ordered Sn0.3Si0.7 [#119], under 1.5 GPa pressure by PBEsol -> density of states within about 0.2 eV of the Fermi level 0.150 states/eV per atom
Zn4CuAu [#12] by r²SCAN -> density of states within about 0.2 eV of the Fermi level 0.220 states/eV per atom, Drude plasma energy (mean over directions) 8.564 eV, resistivity times mean free path, ρλ (mean over directions) 9.264 10⁻¹⁶ Ω m²